Computed values

## monoclinic MoO3 (molybdenum(VI) oxide) in Cc
r²SCAN+rVV10 results
magnetic moment per atom: 0.00 Bohr magnetons per atom

## beta-beryllium hydroxide
r²SCAN+D3 results
magnetic moment per atom: 0.00 Bohr magnetons per atom

## orthorhombic Na2MgSiS4 in Pmn2_1
GGA-PBEsol results
magnetic moment per atom: 0.00 Bohr magnetons per atom

## LuYCu2S4 in P3m1
r²SCAN results
magnetic moment per atom: 0.00 Bohr magnetons per atom